Computed values

| formula | system | functional | remark | ε(+1/-1) − E_VBM at +2% (001) biaxial strain, lowest-energy orientation [eV] |
|---|---|---|---|---|
| germanium | nearest-neighbor S_Ge–F_i pair, in its lowest form at each charge | hybrid DFT (HSE06) | it may have changed its form; a charge isn't stable at this strain | 0.488 |